Computed values

IrPd2Te6 (P-31m)
functional: MACE-MPA-0 (machine-learned potential)
bulk modulus B_0: 45 GPa

Ti3Fe5RuSi3 (Imm2)
functional: SevenNet-l3i5 (machine-learned potential)
bulk modulus B_0: 228 GPa

RuSn3Pb5 (Amm2)
functional: PBEsol
bulk modulus B_0: 53 GPa

TiPd2In (Fm-3m)
functional: PBEsol
bulk modulus B_0: 163 GPa

Co2Pt3Ni4 (C2/m)
functional: r2SCAN
bulk modulus B_0: 229 GPa

TiCuAl4 (I4/mmm)
functional: PBEsol
bulk modulus B_0: 82 GPa

HfZr3N4 (P4/mmm)
functional: PBEsol
bulk modulus B_0: 273 GPa

Hf2Ti3Ge4 (P21/c)
functional: PET-OMAD-S (machine-learned potential)
bulk modulus B_0: 131 GPa

BeZnCuGaS4 (I-4)
functional: r2SCAN
bulk modulus B_0: 88 GPa

HgS (mercury sulfide) (Cmc21)
functional: Stillinger-Weber (force field)
bulk modulus B_0: 69 GPa
measured: HgS (phase not stated): bulk modulus = 68.6 GPa

Ba2CaAl2P4 (C2/m)
functional: PBEsol
bulk modulus B_0: 51 GPa

Ca2Pd2Al4SiGe (Amm2)
functional: r2SCAN
bulk modulus B_0: 89 GPa